Computed values

According to r²SCAN, SmNi4In (F-43m) has an E$_{form}$ of -0.3 eV per atom.
At the GGA-PBE level, ZrBH (R$\bar{3}$m) shows a calculated density of 5.88 g/cm^3, an energy relative to competing phases of 13 meV atom⁻¹, a crystal binding energy relative to isolated atoms of 5.69 eV per atom and an electronic density of states at the Fermi level N(E$_F$) of 0.14 per eV per atom.
At the PBE0 level, LiBaCl3 (R-3c) shows a cell volume per atom of 24 Å3/atom.
According to r²SCAN, Cu2Te (P6/mmm) has an E$_{form}$ of 0.1 eV per atom. Measurements on Cu2Te (phase not stated) find a formation enthalpy of -10 kcal/mol (298 K).
According to r²SCAN+rVV10, YTeCl (Pmmn) has an E$_{form}$ of -2.1 eV per atom.
According to r²SCAN, TiCu4Zn (F-43m) has a cell volume per atom of 13 Å3/atom.
At the GGA-PBE level, Cs2KMnF6 (I4/mmm) shows a cell volume per atom of 20 Å3/atom.
At the r²SCAN level, Ti5Ni4 (P63/mcm) shows an E$_{form}$ of -0.3 eV per atom.
At the r²SCAN level, Mn2Co2RhSb (P4mm) shows a largest atom-resolved magnetic moment of 3.68 μB, a magnetic polarization J of 1.44 T, a magnitude of the spin polarization at the Fermi level of 87 % and an energy of the lowest non-ferromagnetic order relative to the ferromagnetic state of 43 meV per magnetic atom.
At the GGA-PBE level, Na$_3$SbS$_4$ (I$\bar{4}$2m) shows an E$_{form}$ of -0.8 eV per atom.
According to r²SCAN, Bi$_2$CaSrLi$_2$ (P$\bar{3}$m1) has a B$_0$ of 33 GPa.
At the RPBE against the same mixture level, Zr$_2$Sc$_3$K$_3$O$_{10}$ (Cmcm) (compare: mixture) shows a RPBE energy relative to the mixture of competing phases of -28 meV atom⁻¹.
According to r²SCAN+rVV10, VO2(OH) (P212121) has a magnetization M of 0.0 μB/atom.
At the r²SCAN level, MnLiP (Pnma) shows a largest atom-resolved magnetic moment of 3.68 μB, a magnetic polarization J of 0.00 T and an energy of the lowest non-ferromagnetic order relative to the ferromagnetic state of -475 meV per magnetic atom.
At the r²SCAN level, Sr2Ta3O9 (P4/mbm) shows a cell volume per atom of 13 Å3/atom.
According to r²SCAN, Mn$_2$YB$_2$ (I4/mmm) has a calculated density of 5.88 g/cm^3, a crystal binding energy relative to isolated atoms of 4.98 eV per atom and an electronic density of states at the Fermi level N(E$_F$) of 0.42 per eV per atom.